Calculated properties

compound, space group, case, theory, work function [eV]
AsCoNi (010) surface, Pnma, 5.2 Å thin film, r²SCAN+rVV10, 4.71